Simulation summary

crystal; space group; case; method; nearest-neighbor distance averaged over all atoms [Å]; shortest O–neighbor distance in the first coordination shell [Å]; longest O–X distance (X = first-shell neighbor) [Å]
InAlO3; R3c; +1.5% uniaxial strain along [1-100], other dimensions held; DFT (PBEsol); 1.942; 1.894; 2.300